DFT results

## bare Ru(0001), one impact of a neutral 5 eV Cl atom, incident along the normal, aimed at a point 0.1 Å from the highest Ru atom, on a line that passes 0.10 Å from Ru at the top and 1.48 Å from Ru 2.0 Å below the top, slab at 0 K
r²SCAN+rVV10 on r²SCAN geometries results
remark: not checked against measurements; one trajectory, not a mean
residual energy change of the relaxed slab with the Cl and everything it emitted, at rest, versus the pristine slab and the isolated projectile: -4.09 eV

## SiH3CH3 adsorbed on Si-terminated MnP-type RhSi(011) (axes b < a < c) precovered with 20.2 Rh per nm², 1.58 nm² cell
rev-vdW-DF2 results
remark: this method missed its lab check on clean surfaces; it may split as it lands
adsorption energy, with more negative values meaning stronger binding: -1.21 eV
change in adsorbate binding energy from the clean surface (positive = weakened, negative = strengthened): -0.72 eV

## baddeleyite (zirconium oxide), defect pair of Zr-site Nb and Zr-site Si (Nb<sub>Zr</sub>–Si<sub>Zr</sub>), charge +1, C1 symmetry, local vibrational mode: the 2nd highest of 2, mainly a stretch of O-Si
r2SCAN results
remark: its lab check passed, but had no case like this
mode frequency (harmonic): 871 cm⁻¹
harmonic frequency with the defect's ²⁸Si replaced by ³⁰Si: 863 cm⁻¹
harmonic vibrational frequency with ¹⁸O substituted for ¹⁶O at an O site 1.65 Å from the defect Si atom: 842 cm⁻¹

## a-InZnO (In:Zn = 1:3), Zn atom (bonded to 4 O; 3.79 Å from the defect) at an O vacancy (charge +2; the missing O was bonded to 4 Zn; nearest metals Zn at 2.2 Å, Zn at 2.4 Å, Zn at 2.5 Å, Zn at 2.8 Å and Zn at 3.5 Å)
r2SCAN results
remark: not checked against measurements; a learned potential made the glass; without the cell's charged background, about 0.2 eV higher per unit of positive charge; with the core hole its sign may differ
ΔE<sub>B</sub>(Zn 1s, initial state) with respect to the pristine-film Zn average: -0.32 eV
initial-state Zn 1s core-level binding energy shift relative to the same atom in the defect-free structure: 0.00 eV